PBEsol+SOC gives TiVB2 (titanium vanadium boride) [P4/mmm] (on the lattice of TiVC2) a near-Fermi-level density of states (DOS, window half-width ≈ 0.2 eV) of 0.335 states/eV per atom and an average band velocity magnitude at EF of 6.388 10⁵ m/s. When LaTe (Fm-3m) is measured, the band gap is 0 eV (NaCl type, a metal, no gap). PBE+D3(BJ) gives rock-salt LaTe [Fm-3m] a theoretical energy band gap of 0.00 eV.